DFT results

At the BEEF-vdW on rev-vdW-DF2 geometries level, an ordered monolayer of the alkyne C20H38 (R-C≡CH → RCC* + ½ H2, R = octadecyl) on clean nickel (111) surface (3.85 molecules per nm², 1 per cell) (remark: not checked against measurements; uncertain by about 0.2 μB) shows a FM slab spin moment difference, coated minus uncoated of -1.2 μB per molecule.